DFT results

Compound; Space group; Case; Method; Result
NiSiY; Pnma, orthorhombic; -; r²SCAN; "Δ_SC 0.11 meV; London penetration depth λ_L 68 nm; coherence length ξ 480 nm; γ (with electron-phonon mass enhancement) 5.8 mJ/(K² mol of formula units); N_↑(E_F) + N_↓(E_F) 0.56 per eV per atom; ω_p 3.5 eV"
HfS3; Cmcm, orthorhombic; -; HSE06 + spin-orbit coupling; intrinsic thermopower at 900 K with a scattering rate proportional to the density of states -742 μV/K
ZrTi2Ni2Pd2As4; Pm; electrons; HSE06 + spin-orbit coupling; "Seebeck coefficient at 600 K and a carrier concentration of 1e+18 cm⁻³ -1 μV/K; Seebeck coefficient at 600 K and a carrier concentration of 1e+19 cm⁻³ -2 μV/K; Seebeck coefficient at 600 K and a carrier concentration of 1e+20 cm⁻³ -12 μV/K; Seebeck coefficient at 600 K and a carrier concentration of 1e+21 cm⁻³ -53 μV/K"
defect chalcopyrite Ga2Se4Zn; -; 300 K; r²SCAN; "wavenumber below which vibrational modes carry 50% of the heat current 41 cm-1; wavenumber below which vibrational modes carry 90% of the heat current 74 cm-1"
DyGa; Cmcm, orthorhombic; -; r²SCAN; "√⟨u_a²⟩ of Dy at 298 K 0.086 Å; root-mean-square displacement of dysprosium atoms along b at 298 K 0.082 Å; r.m.s. amplitude of thermal vibration of Dy along the c-axis at T = 298 K 0.089 Å; √⟨u_a²⟩ of Ga at 298 K 0.092 Å; root-mean-square displacement of gallium atoms along b at 298 K 0.090 Å; r.m.s. amplitude of thermal vibration of Ga along the c-axis at T = 298 K 0.083 Å"
NbO5Ta; Cc, monoclinic; negative charge carriers (e⁻); HSE06 + spin-orbit coupling; "Seebeck coefficient at 900 K and a carrier concentration of 1e+18 cm⁻³ -711 μV/K; Seebeck coefficient at 900 K and a carrier concentration of 1e+19 cm⁻³ -513 μV/K; Seebeck coefficient at 900 K and a carrier concentration of 1e+20 cm⁻³ -318 μV/K; Seebeck coefficient at 900 K and a carrier concentration of 1e+21 cm⁻³ -145 μV/K"
beta-Li2O3Ti; C2/c, monoclinic; -; r²SCAN; effective longitudinal optical phonon frequency 89 meV
FeGa3La4O12; P-1, triclinic; 600 K; r²SCAN+U; "wavenumber below which vibrational modes carry 50% of the heat current 58 cm-1; wavenumber below which vibrational modes carry 90% of the heat current 327 cm-1"